Simulation summary

We ran r²SCAN on the aluminum orthotantalate(110) surface (I4<sub>1</sub>md) (9.2 Å thick film) and found that its specific surface energy is 1.32 J m-2. When the TaNbC<sub>2</sub>(110) surface (P4/mmm) (4.4 Å thick film) is calculated with GGA-PBEsol, the specific surface energy is 1.94 J m-2. We ran r²SCAN on the dicopper antimonide(100) surface (P4/nmm) (10.1 Å thick film) (remark: doubtful: it includes the strain energy of another functional's geometry) and found that its specific surface energy is 0.86 J m-2. We ran GGA-PBE on the HfTiN(100) surface (Pmn2<sub>1</sub>) (7.8 Å thick film) (remark: doubtful: it includes the strain energy of another functional's geometry) and found that its specific surface energy is 2.43 J m-2. We ran LDA on the NiAs-type chromium monoantimonide(10-10) surface (6.8 Å thick film) (remark: doubtful: it includes the strain energy of another functional's geometry) and found that its specific surface energy is 1.28 J m-2. We ran GGA-PBEsol on the (111) surface of L12 Pt3Zn (Pm-3m) (6.7 Å film) and found that its specific surface energy is 1.74 J m-2. We ran GGA-PBEsol on the silver indium ditelluride(11-20) surface (R3m) (9.3 Å thick film) (remark: doubtful: it includes the strain energy of another functional's geometry) and found that its specific surface energy is 0.25 J m-2. When the zinc-blende indium monoantimonide(110) surface (11.5 Å thick film) is calculated with GGA-PBE (remark: doubtful: it includes the strain energy of another functional's geometry), the specific surface energy is 0.35 J m-2. We ran PET-OMat-S (machine-learned potential) on the Ti<sub>3</sub>Cu<sub>2</sub>Al(010) surface (Pmmn) (12.5 Å thick film) and found that its specific surface energy is 1.93 J m-2. We ran SevenNet-0 (machine-learned potential) on the SnHf<sub>3</sub>O<sub>8</sub>(001) surface (Immm) (6.8 Å thick film) and found that its specific surface energy is 0.88 J m-2. When the chalcopyrite copper aluminium disulphide(110) surface (5.7 Å thick film) is calculated with PBE+D3 (remark: doubtful: it includes the strain energy of another functional's geometry), the specific surface energy is 0.75 J m-2. We ran LDA on the (110) surface of LiSn (P2/m) (10.8 Å film) (remark: doubtful: it includes the strain energy of another functional's geometry) and found that its specific surface energy is 0.57 J m-2. We ran MACE-MPA-0 (machine-learned potential) on the (001) surface of MnP-type PdSi (Pnma) (15.2 Å film) and found that its specific surface energy is 1.47 J m-2. We ran PET-OMat-S+D3(BJ) (machine-learned potential) on the zinc germanium dinitride(11-20) surface (R3m) (8.0 Å thick film) and found that its specific surface energy is 1.52 J m-2. When the PdAu(11-20) surface (R-3m) (7.1 Å thick film) is calculated with PET-OMat-S (machine-learned potential), the specific surface energy is 1.25 J m-2. In experiments on Au (Fm-3m), the mean surface energy is 1.41 J/m² (at melting point, in vacuum, zero creep). When the face-centered cubic gold(111) surface (7.2 Å thick film) is calculated with CHGNet 0.3.0 (machine-learned potential), the specific surface energy is 0.36 J m-2. We ran optB88-vdW on the Sn<sub>2</sub>STe(11-20) surface (R-3m) (6.4 Å thick film) (remark: doubtful: it includes the strain energy of another functional's geometry) and found that its specific surface energy is 0.58 J m-2. When the L12 PtFe<sub>3</sub>(111) surface (6.5 Å thick film) is calculated with GGA-PBEsol (remark: doubtful: it includes the strain energy of another functional's geometry), the specific surface energy is 2.49 J m-2. We ran GGA-PBEsol on the ditantalum pentoxide(010) surface (Pmmn) (19.5 Å thick film) and found that its specific surface energy is 0.77 J m-2. We ran LDA on the WMoN<sub>2</sub>(100) surface (Imm2) (8.5 Å thick film) (remark: doubtful: it includes the strain energy of another functional's geometry) and found that its specific surface energy is 2.36 J m-2. When the TiMoN(110) surface (I4<sub>1</sub>md) (5.9 Å thick film) is calculated with GGA-PBE (remark: doubtful: it includes the strain energy of another functional's geometry), the specific surface energy is 2.65 J m-2. When the GaAlAsSb(11-20) surface (P3m1) (8.4 Å thick film) is calculated with MACE-MPA-0 (machine-learned potential), the specific surface energy is 0.42 J m-2. We ran GGA-PBE on the (11-20) surface of In5P3AsSb (R3m) (6.5 Å film) and found that its specific surface energy is 0.48 J m-2. We ran GGA-PBE on the copper disulphide(100) surface (Pnnm) (4.7 Å thick film) and found that its specific surface energy is 0.40 J m-2.